DFT results

Calculations on Sr2CaPN (space group P4/mmm) with r²SCAN yield a magnitude of the Ca quadrupole coupling constant of 12.6 MHz, a highest ν_NQR(Ca) of 2.69 MHz, a principal EFG component Vzz at the P site of -2.66 ×10²¹ V/m², a ηQ(P) of 0.00, a principal EFG component Vzz at the N site of 0.42 ×10²¹ V/m² and a ηQ(N) of 0.00.
Calculations on Y3CoIn3Si2 (space group P-62m) with r²SCAN yield a n(Y 4d) per atom summed over filled states of 2.2, an EF-referenced center of mass of the occupied Y 4d partial DOS of -2.53 eV, a n(Co 3d) per atom summed over filled states of 7.9, an EF-referenced center of mass of the occupied Co 3d partial DOS of -1.73 eV, a n(In 5s) per atom summed over filled states of 1.0 and an EF-referenced center of mass of the occupied In 5s partial DOS of -6.45 eV.